compound & space group & system & theory & E$_{vac}$ − E$_{F}$ [eV] \\
\hline
(0 0 1) Rb$_{2}$TcBr$_{2}$I$_{4}$ surface & C2/m & 12.6 Å slab & DFT (r2SCAN) & 5.35 \\